DFT results

crystal & symmetry & system & functional & remark & semilocal ionization energy [eV] & E$_{vac}$ − E$_{CBM}$ (semilocal DFT) [eV] \\
\hline
TlCdO(OH)2F & P21 & (101) surface & r2SCAN+rVV10 & about 1.0 eV more on a face of like energy & 6.31 & 5.07 \\